First-principles data

compound & space group & system & theory & remark & result \\
\hline
Zr$_2$HfSeSTe$_4$ & Cm, monoclinic & - & r2SCAN+D3(BJ) & - & ΔH$_f$ -1.25 eV per atom \\
TiAgAl2 & P4/mmm & neutral Ti-on-Ag antisite, 32-atom cell & rVV10 & - & average DOS within approximately ±0.4 eV of the Fermi level 0.618 states/eV per atom \\
TaNb2W3 & P4/mmm & - & r2SCAN+SOC & - & ΔH$_f$ -0.05 eV per atom \\
Al$_3$CuY$_3$ & P$\bar{1}$, triclinic & - & HSE06 & - & average DOS within approximately ±0.4 eV of the Fermi level 0.575 states/eV per atom \\
NiLi$_2$O$_6$I & R3, rhombohedral & - & vdW-DF2 & - & average DOS within approximately ±0.4 eV of the Fermi level 0.273 states/eV per atom; near-E$_F$ spin polarization 77.61 %; highest spin moment of any atom 0.741 μB \\
InPt$_2$Np$_2$ & P4/mbm, tetragonal & - & LDA & not the ground state & magnetization M 1.44 μ_B/atom \\
Sn$_2$Ni$_4$Sr & I4/mcm, tetragonal & (101) facet, 8.2 Å film & PBEsol & - & specific surface energy 1.32 J m⁻² \\
AlCaSiH & P3m1, trigonal & (11$\bar{2}$0) facet, 4.1 Å film & r²SCAN & - & electron affinity χ 3.45 eV \\